Simulation summary

Q: What does PBEsol give for interstitial N in a TiN(001)/m-ZrO2(010)/TiN(001) stack with an excess of 5.5 O per nm² (0.7 Å from the outermost electrode layer at interface 1, areal density 9.2×10¹³ cm⁻²) (remark: one site in one model; includes a wider rearrangement of the stack; not checked against measurements)?
A: The E_form (EF = electrode Fermi level, μ referenced to molecular N2) is 1.05 eV.

Task: estimate the HSE06 result for O_N in a stack of (010)-oriented m-HfO2 between (001)-oriented TiN electrodes (interface 1, first electrode layer from the oxide, 5 titanium neighbours, N = 9.4×10¹³ cm⁻²) (remark: one site in one model; not checked against measurements).
Answer: formation energy at the Fermi energy of the electrode, using O2 and N2 molecules as chemical potential references -2.00 eV

Q: What does HSE06 give for interstitial O in a stack of monoclinic HfO2(001) sandwiched between Ti3AlC(001) electrodes (1.9 Å from the outermost electrode layer at interface 1, areal density 7.5×10¹³ cm⁻²) (remark: one site in one model; run without spin; not checked against measurements)?
A: The E_form (EF = electrode Fermi level, μ referenced to molecular O2) is -5.36 eV.